Simulation summary

compound & system & method & remark & average transverse effective charge Z*_T of Dy [e] & average transverse effective charge Z*_T of Hf [e] & average transverse effective charge Z*_T of O [e] \\
\hline
dysprosium-doped HfO2, monoclinic P21/c polymorph, 6.25% cation-site substitution, 1.56% of O sites vacant as compensation & zero stress, one Hf30Dy2O63 special quasirandom structure (SQS) & r²SCAN+rVV10 & - & 3.90 & 5.10 & -2.55 \\
dysprosium-doped HfO2 in the polar Pca2_1 phase, Dy on 18.8% of cation sites with compensating V_O on 4.69% of O sites & zero stress, one Hf26Dy6O61 special quasirandom structure (SQS) & r²SCAN+rVV10 & the polar phase is strongly distorted & 3.97 & 5.13 & -2.58 \\